Calculations on orthorhombic WMnCo2P2 (space group No. 31) with r2SCAN meta-GGA (remark: doubtful: it includes the strain energy of another functional's geometry) yield a heat of formation of -0.51 eV atom⁻¹.